DFT results

crystal, space group, system, method, calculated band gap [eV], experimental value
SrPtZn, Ima2, "+1.6% (001) biaxial strain, out-of-plane dimension fixed", PBE, 0.00, -
PtNiAlAs, Pmn21, +0.75% biaxial strain in the (001) plane, PBE, 0.00, -
cubic BaZrO3, Pm-3m, started as R3m, GW (G0W0 from PBE), 4.61, band gap 5.3 eV (cubic perovskite)
Zn4HfSiO8, I-4, -, r2SCAN, 3.02, -
WTiO4, Cmmm, +2.4% uniaxial deformation along [001], PBEsol, 0.00, -
K2AgBi, Cmcm, +0.75% uniaxial deformation along [100], HSE06@PBE, 1.16, -
Co8SiGe3, Imm2, -, PBE, 0.00, -
NaH2AlCO5, Imma, -, PBE0@PBE, 7.92, -